formula & symmetry & system & functional & remark & result \\
\hline
SiGe$_2$ & No. 20 & - & r2SCAN & - & mean electronic dielectric constant ε$_∞$ 22.47; static refractive index n(0) averaged over directions 4.740 \\
Ba4MgS5 & R-3m & - & r2SCAN+D3(BJ) & - & mean electronic dielectric constant ε$_∞$ 4.680; static refractive index n(0) averaged over directions 2.163; birefringence n$_∥$ − n$_⊥$ relative to the optic axis 0.006 \\
RbNaTeCl$_6$ & No. 149 & -3.6% strain along [1$\bar{1}$00], no Poisson relaxation & r2SCAN+D3(BJ) & - & mean electronic dielectric constant ε$_∞$ 2.921; static refractive index n(0) averaged over directions 1.709 \\
CsNaPdH$_2$ & No. 107 & under biaxial strain of +1.5% in the (001) plane & r2SCAN+D3(BJ)-ATM & doubtful & mean electronic dielectric constant ε$_∞$ 6.515; static refractive index n(0) averaged over directions 2.553 \\